Formula; Symmetry; Case; Functional; Result
Zr₂Ru₃PdSi₃(110) surface; No. 38; 5.3 Å film; r2SCAN; "average nearest-neighbour interatomic distance 2.437 Å; geometric slab thickness excluding atomic radii 4.723 Å; minimum nearest-neighbour distance 2.312 Å"
GeSc₂Te₄(100) surface; No. 119; 5.8 Å film; HSE06; "average nearest-neighbour interatomic distance 2.770 Å; geometric slab thickness excluding atomic radii 3.753 Å; minimum nearest-neighbour distance 2.735 Å"
CaHgBr₂(112̄0) surface; No. 166; 18.7 Å film; PBEsol; "average nearest-neighbour interatomic distance 2.910 Å; geometric slab thickness excluding atomic radii 17.04 Å; minimum nearest-neighbour distance 2.723 Å"
MgO₂(110) surface; No. 205; 5.1 Å film; HSE06; "average nearest-neighbour interatomic distance 1.645 Å; geometric slab thickness excluding atomic radii 4.574 Å; minimum nearest-neighbour distance 1.450 Å"
NbAu(110) surface; No. 123; 12.0 Å film; r2SCAN; "average nearest-neighbour interatomic distance 2.826 Å; geometric slab thickness excluding atomic radii 10.11 Å; minimum nearest-neighbour distance 2.758 Å"
ThNiSi(110) surface; No. 109; 7.1 Å film; r2SCAN; "average nearest-neighbour interatomic distance 2.500 Å; geometric slab thickness excluding atomic radii 5.701 Å; minimum nearest-neighbour distance 2.265 Å"
CuAl₄(110) surface; No. 139; 4.0 Å film; r2SCAN; "average nearest-neighbour interatomic distance 2.638 Å; geometric slab thickness excluding atomic radii 2.094 Å; minimum nearest-neighbour distance 2.525 Å"
CaRuIrSi₂(100) surface; No. 119; 8.2 Å film; r2SCAN; "average nearest-neighbour interatomic distance 2.495 Å; geometric slab thickness excluding atomic radii 6.404 Å; minimum nearest-neighbour distance 2.323 Å"
VRhAs(100) surface; No. 62; 6.0 Å film; PBEsol; "average nearest-neighbour interatomic distance 2.387 Å; geometric slab thickness excluding atomic radii 4.700 Å; minimum nearest-neighbour distance 2.328 Å"
α-Cu₃V₂O₈(001) surface; -; 6.1 Å film; r2SCAN; "average nearest-neighbour interatomic distance 1.751 Å; geometric slab thickness excluding atomic radii 4.654 Å; minimum nearest-neighbour distance 1.681 Å"
AgCu₉(110) surface; No. 123; 5.5 Å film; r2SCAN; "average nearest-neighbour interatomic distance 2.486 Å; geometric slab thickness excluding atomic radii 4.151 Å; minimum nearest-neighbour distance 2.440 Å"
HfZrMoZn(110) surface; No. 99; 7.1 Å film; r2SCAN; "average nearest-neighbour interatomic distance 2.797 Å; geometric slab thickness excluding atomic radii 4.817 Å; minimum nearest-neighbour distance 2.741 Å"
ScVB4; -; (11-20) film, about 8 Å thick, with Lu for the outermost Sc; PBEsol; "average nearest-neighbour interatomic distance 1.946 Å; vertical distance between the top and bottom atoms 6.636 Å; substituent–host nearest-neighbor distance in the film 2.647 Å"
PtPdNi₂(112̄0) surface; No. 160; 6.7 Å film; r2SCAN; "average nearest-neighbour interatomic distance 2.479 Å; geometric slab thickness excluding atomic radii 5.434 Å; minimum nearest-neighbour distance 2.357 Å"
rhombohedral NaN₃(101̄0) surface; -; 7.4 Å film; HSE06; "average nearest-neighbour interatomic distance 1.456 Å; geometric slab thickness excluding atomic radii 6.681 Å; minimum nearest-neighbour distance 1.144 Å"
ZrMn₂B₂(100) surface; No. 139; 11.8 Å film; r2SCAN; "average nearest-neighbour interatomic distance 2.102 Å; geometric slab thickness excluding atomic radii 10.75 Å; minimum nearest-neighbour distance 1.659 Å"
BiInS3; Pnma; (001) surface, 6.5 Å film; HSE06; "average nearest-neighbour interatomic distance 2.529 Å; geometric slab thickness excluding atomic radii 5.404 Å; minimum nearest-neighbour distance 2.506 Å"
LiP; P21/c; (010) surface, 7.4 Å film; r2SCAN; "average nearest-neighbour interatomic distance 2.349 Å; geometric slab thickness excluding atomic radii 6.315 Å; minimum nearest-neighbour distance 2.098 Å"
YHfPt₄Ga₂(112̄0) surface; No. 187; 4.3 Å film; r2SCAN; "average nearest-neighbour interatomic distance 2.606 Å; geometric slab thickness excluding atomic radii 2.136 Å; minimum nearest-neighbour distance 2.553 Å"
Au4In2Sb; R-3m; (11-20) surface, 7.2 Å film; PBEsol; "average nearest-neighbour interatomic distance 2.701 Å; geometric slab thickness excluding atomic radii 6.007 Å; minimum nearest-neighbour distance 2.679 Å"
ScNi₂B₂C; -; (100) slab, about 8 Å thick (on the ordered crystal's own axes), with Co for the outermost Ni; PBEsol; "average nearest-neighbour interatomic distance 1.795 Å; vertical distance between the top and bottom atoms 6.750 Å; substituent–host nearest-neighbor distance in the film 1.992 Å"
K2NaScF6; -; (100) film, about 12 Å thick, with Br for the outermost F; PBEsol; "average nearest-neighbour interatomic distance 2.209 Å; vertical distance between the top and bottom atoms 12.83 Å; substituent–host nearest-neighbor distance in the film 2.522 Å"
MgLu₂Ge₂(100) surface; No. 127; 7.1 Å film; r2SCAN; "average nearest-neighbour interatomic distance 2.725 Å; geometric slab thickness excluding atomic radii 5.810 Å; minimum nearest-neighbour distance 2.572 Å"
InAlTe₂(112̄0) surface; No. 160; 8.1 Å film; r2SCAN; "average nearest-neighbour interatomic distance 2.827 Å; geometric slab thickness excluding atomic radii 7.755 Å; minimum nearest-neighbour distance 2.640 Å"
V₆W₅Mo(001) surface; No. 71; 6.4 Å film; r2SCAN; "average nearest-neighbour interatomic distance 2.616 Å; geometric slab thickness excluding atomic radii 4.295 Å; minimum nearest-neighbour distance 2.601 Å"
Co2NiAl4; R3m; (11-20) surface, 4.1 Å film; r2SCAN; "average nearest-neighbour interatomic distance 2.425 Å; geometric slab thickness excluding atomic radii 3.004 Å; minimum nearest-neighbour distance 2.275 Å"
CrNi₄(101) surface; No. 87; 8.7 Å film; r2SCAN; "average nearest-neighbour interatomic distance 2.374 Å; geometric slab thickness excluding atomic radii 7.986 Å; minimum nearest-neighbour distance 2.354 Å"
In₅P₂AsSb₂(100) surface; No. 44; 6.5 Å film; r2SCAN; "average nearest-neighbour interatomic distance 2.617 Å; geometric slab thickness excluding atomic radii 5.207 Å; minimum nearest-neighbour distance 2.525 Å"
Li₂Nb₂Se₃S(112̄0) surface; No. 156; 6.9 Å film; r2SCAN; "average nearest-neighbour interatomic distance 2.496 Å; geometric slab thickness excluding atomic radii 5.696 Å; minimum nearest-neighbour distance 2.363 Å"
ScAl₂(101̄0) surface; No. 194; 13.8 Å film; r2SCAN; "average nearest-neighbour interatomic distance 2.771 Å; geometric slab thickness excluding atomic radii 12.67 Å; minimum nearest-neighbour distance 2.497 Å"
CaScCu2Ge2; P-3m1; (11-20) surface, 8.4 Å film; r2SCAN; "average nearest-neighbour interatomic distance 2.551 Å; geometric slab thickness excluding atomic radii 6.627 Å; minimum nearest-neighbour distance 2.400 Å"
MnCoAlB₂(010) surface; No. 38; 8.7 Å film; PBEsol; "average nearest-neighbour interatomic distance 1.971 Å; geometric slab thickness excluding atomic radii 7.305 Å; minimum nearest-neighbour distance 1.740 Å"